Computed values

* RbRuBr₆ (No. 166), gap: HSE06, wavelength: 589, thickness: 500: r2SCAN+rVV10 with independent particles and HSE06's gap high-frequency dielectric constant ε∞ in the independent-particle approximation 8.22
* Ba2CrRuO6 (Fm-3m), gap: own, wavelength: 589, thickness: 500: r2SCAN+U with independent particles and r2SCAN+U's gap high-frequency dielectric constant ε∞ in the independent-particle approximation 8.35
* Li2SiO3 (C2/m), gap: HSE06, wavelength: 157, thickness: 500: r2SCAN with independent particles and HSE06's gap high-frequency dielectric constant ε∞ in the independent-particle approximation 2.84
* RbCuThTe₃ (No. 63), gap: HSE06, wavelength: 589, thickness: 500: r2SCAN+rVV10 with independent particles and HSE06's gap high-frequency dielectric constant ε∞ in the independent-particle approximation 7.16
* Cs₂InAsCl₆ (No. 225), gap: own, wavelength: 589, thickness: 500: r2SCAN+rVV10 with independent particles and r2SCAN+rVV10's gap high-frequency dielectric constant ε∞ in the independent-particle approximation 9.38
* GaRhI₆ (No. 22), gap: HSE06, wavelength: 589, thickness: 500: r2SCAN+D4 with independent particles and HSE06's gap high-frequency dielectric constant ε∞ in the independent-particle approximation 6.78
* lead monoselenide (No. 63), gap: HSE06, wavelength: 589, thickness: 500: r2SCAN+rVV10 with independent particles and HSE06's gap high-frequency dielectric constant ε∞ in the independent-particle approximation 14.79 [experiment: PbSe (Fm-3m): electronic permittivity 25.2 (298 K)]
* RbLa2CuS6 (C2/m), gap: HSE06, wavelength: 589, thickness: 500: r2SCAN+rVV10 with independent particles and HSE06's gap high-frequency dielectric constant ε∞ in the independent-particle approximation 5.75
* SrCuSF (No. 129), gap: HSE06, wavelength: 589, thickness: 500: r2SCAN+rVV10 with independent particles and HSE06's gap high-frequency dielectric constant ε∞ in the independent-particle approximation 4.89
* aragonite-type lanthanum orthoborate, gap: HSE06, wavelength: 589, thickness: 500: r2SCAN with independent particles and HSE06's gap high-frequency dielectric constant ε∞ in the independent-particle approximation 3.35
* KAg₂BS₃ (No. 59), gap: HSE06, wavelength: 589, thickness: 500: r2SCAN+rVV10 with independent particles and HSE06's gap high-frequency dielectric constant ε∞ in the independent-particle approximation 5.21
* scandium sesquichloride (No. 12), gap: HSE06, wavelength: 589, thickness: 500: r2SCAN+rVV10 with independent particles and HSE06's gap high-frequency dielectric constant ε∞ in the independent-particle approximation 8.16
* LiPbF₃ (No. 173), gap: HSE06, wavelength: 589, thickness: 500: r2SCAN+rVV10 with independent particles and HSE06's gap high-frequency dielectric constant ε∞ in the independent-particle approximation 3.14
* NaLi2Zn3P3 (R3m), gap: HSE06, wavelength: 589, thickness: 500: r2SCAN with independent particles and HSE06's gap high-frequency dielectric constant ε∞ in the independent-particle approximation 9.02
* LiLuBr₂Cl₂ (No. 13), gap: HSE06, wavelength: 589, thickness: 500: r2SCAN+rVV10 with independent particles and HSE06's gap high-frequency dielectric constant ε∞ in the independent-particle approximation 3.37
* NaSn₃SbTe₅ (No. 160), gap: HSE06, wavelength: 589, thickness: 500: r2SCAN+rVV10 with independent particles and HSE06's gap high-frequency dielectric constant ε∞ in the independent-particle approximation 28.29